DFT results

DFT-r2SCAN run on AuPd₄Ti₄ (space group No. 139) finished: Ti spin moment magnitude (with SOC) = 0.38 μB, total spin moment (SOC included) = 2.19 μB per formula unit
DFT-r2SCAN run on SnCuCe₃S₇ (space group No. 173) finished: Ce spin moment magnitude (with SOC) = 0.98 μB, total spin moment (SOC included) = 2.97 μB per formula unit
r²SCAN+U run on NpEuO₄ (space group No. 15) finished: Eu spin moment magnitude (with SOC) = 5.96 μB, Np spin moment magnitude (with SOC) = 1.63 μB, total spin moment (SOC included) = 7.85 μB per formula unit
DFT-r2SCAN run on Pt₃Rh₄Fe₂ (space group No. 2) finished: Fe spin moment magnitude (with SOC) = 3.37 μB
r²SCAN+U+rVV10 run on FeRaCl₄ (space group No. 98) finished: Fe spin moment magnitude (with SOC) = 3.51 μB
DFT-r2SCAN run on Fe4Pt5 (space group I4/mmm) finished: Fe spin moment magnitude (with SOC) = 3.32 μB, Pt spin moment magnitude (with SOC) = 0.41 μB, total spin moment (SOC included) = 14.85 μB per formula unit
r²SCAN+U run on MgTiWP₃O₁₂ (space group No. 9) finished: Ti spin moment magnitude (with SOC) = 0.70 μB, W spin moment magnitude (with SOC) = 0.89 μB, total spin moment (SOC included) = 0.96 μB per formula unit
r²SCAN+rVV10 run on U₂Rb₂S₅ (space group No. 64) finished: U spin moment magnitude (with SOC) = 1.73 μB
DFT-r2SCAN run on Hf4V2C3S3 (space group C2/c) finished: V spin moment magnitude (with SOC) = 1.09 μB
DFT-r2SCAN run on Ir₃Rh₄Mn₂ (space group No. 12) finished: Mn spin moment magnitude (with SOC) = 3.63 μB
DFT-r2SCAN run on Ir₂RhCr (space group No. 38) finished: Rh spin moment magnitude (with SOC) = 0.19 μB, Ir spin moment magnitude (with SOC) = 0.17 μB, total spin moment (SOC included) = 0.61 μB per formula unit
r²SCAN+U+rVV10 run on Cu2U3O8(CO3)2(OH)2·4H2O (space group P-1) finished: Cu spin moment magnitude (with SOC) = 0.75 μB, total spin moment (SOC included) = 1.99 μB per formula unit
DFT-r2SCAN run on IrZrK₂O₆ (space group No. 225) finished: Ir spin moment magnitude (with SOC) = 0.91 μB
DFT-r2SCAN run on SnPd₈V₂ (space group No. 12) finished: V spin moment magnitude (with SOC) = 1.75 μB
DFT-r2SCAN run on Pt₁₂Pd₃Mn (space group No. 123) finished: Mn spin moment magnitude (with SOC) = 4.07 μB, Pd spin moment magnitude (with SOC) = 0.02 μB, total spin moment (SOC included) = 0.01 μB per formula unit
r²SCAN+U+rVV10 run on MnInSnCl5 (space group C2/c) finished: Mn spin moment magnitude (with SOC) = 4.34 μB
r²SCAN+rVV10 run on Fr2AgPuBr6 (space group Fm-3m) finished: Pu spin moment magnitude (with SOC) = 4.63 μB, total spin moment (SOC included) = 4.85 μB per formula unit
r²SCAN+rVV10 run on Np₂PaRb₂Se₆ (space group No. 12) finished: Pa spin moment magnitude (with SOC) = 0.94 μB, Np spin moment magnitude (with SOC) = 3.57 μB, total spin moment (SOC included) = 8.68 μB per formula unit
r²SCAN+rVV10 run on plutonium oxychloride (space group No. 166) finished: Pu spin moment magnitude (with SOC) = 4.17 μB
DFT-r2SCAN run on IrRh₂Mn (space group No. 123) finished: Mn spin moment magnitude (with SOC) = 3.60 μB
r²SCAN+U+rVV10 run on RbBiMn2Cl8 (space group P-1) finished: Mn spin moment magnitude (with SOC) = 4.40 μB
DFT-r2SCAN run on CoInTaSe3 (space group P21/m) finished: Co spin moment magnitude (with SOC) = 1.49 μB, Ta spin moment magnitude (with SOC) = 0.22 μB, total spin moment (SOC included) = 1.19 μB per formula unit
r²SCAN+rVV10 run on VTa₂Te₆ (space group No. 12) finished: V spin moment magnitude (with SOC) = 2.11 μB
DFT-r2SCAN run on La4RuAu3 (space group P4/mmm) finished: Ru spin moment magnitude (with SOC) = 0.49 μB
DFT-r2SCAN run on GaPtRhMn (space group No. 47) finished: Mn spin moment magnitude (with SOC) = 3.99 μB
r²SCAN+U+rVV10 run on VSbF₂ (space group No. 12) finished: V spin moment magnitude (with SOC) = 2.24 μB
r²SCAN+rVV10 run on PuHgTl₂Cl₆ (space group No. 146) finished: Pu spin moment magnitude (with SOC) = 3.67 μB, total spin moment (SOC included) = 3.84 μB per formula unit
DFT-r2SCAN run on Ra2Mn3Bi2O2 (space group I4/mmm) finished: Mn spin moment magnitude (with SOC) = 4.20 μB
DFT-r2SCAN run on IrRh₆Fe₂ (space group No. 12) finished: Fe spin moment magnitude (with SOC) = 3.27 μB
DFT-r2SCAN run on NpNi₂Na₂Se₄ (space group No. 2) finished: Ni spin moment magnitude (with SOC) = 0.88 μB, Np spin moment magnitude (with SOC) = 3.01 μB
r²SCAN+rVV10 run on IrSbXeF12 (space group Cc) finished: Ir spin moment magnitude (with SOC) = 0.80 μB
DFT-r2SCAN run on VHf₃P₄ (space group No. 156) finished: V spin moment magnitude (with SOC) = 1.59 μB